Formula & Space group & System & Theory & Remark & Result \\
\hline
neutral Mg atom interacting with a neutral Ir atom in vacuum & - & lowest electronic state found, positive if the Ir end is positive & scalar-relativistic r2SCAN & - & net electric dipole at a pair distance of 1.2 Å 2.47 D; net electric dipole at a pair distance of 1.3 Å 0.15 D; net electric dipole at a pair distance of 1.4 Å -2.01 D; net electric dipole at a pair distance of 1.5 Å -2.48 D; net electric dipole at a pair distance of 1.6 Å -1.95 D; net electric dipole at a pair distance of 1.8 Å -2.82 D \\
methylated amorphous SiO2 (a model of SiOCH), with 2.8 Si-CH3 and 1.4 OH per nm², carrying the product of O-H* + Ru(cymene)(chd) → O-Ru(cymene)(chd·H)* & - & reaction Ru(cymene)(chd·H)* + H2 → Ru(chd·H)(H2)* + cymene (with further changes of bonds), 1.45 nm² cell, gas at 10 Pa & transition-state theory on r2SCAN+rVV10 & not checked against measurements; a lower path may exist; one patch of a glass that a learned potential made; other bonds change too; the slab may have a lower form; with estimated vibrations & lg(r$_{net}$ / s⁻¹) per site, competing pathways excluded, T = 150 °C -13.5; lg(r$_{net}$ / s⁻¹) per site, competing pathways excluded, T = 250 °C -10.2; lg(r$_{net}$ / s⁻¹) per site, competing pathways excluded, T = 350 °C -7.9; lg(r$_{net}$ / s⁻¹) per site, competing pathways excluded, T = 450 °C -6.3 \\
molybdenum phosphide MoP$_{4}$ & C2/c & - & optB88-vdW//rev-vdW-DF2 & not checked against measurements & enthalpy of formation (from solid Mo and black phosphorus) -0.34 eV atom⁻¹ \\
layered hexagonal AlN doped with 8.33 cat% In, held flat & - & clamped to the wurtzite phase's (0001) plane at -1% biaxial strain, one quasi-random Al44In4N48 cell & HSE06 on r2SCAN+rVV10 geometries & this method missed its lab check & computed bandgap energy (counting any defect levels) 4.29 eV \\